First-principles data

compound	space group	theory	result
Ba1 F5 In1	Immm, No. 71	r2SCAN shifted to the HSE06 gap	refractive index at 589 nm (along a) 1.42; refractive index at 589 nm (along b) 1.41; refractive index at 589 nm (along c) 1.43
C6H16Br2GeP2	C2/c	r2SCAN+rVV10 shifted to the HSE06 gap	refractive index at 589 nm (along b) 1.86; refractive index at 589 nm (at 33° from a) 1.87; refractive index at 589 nm (at 53° from c) 2.04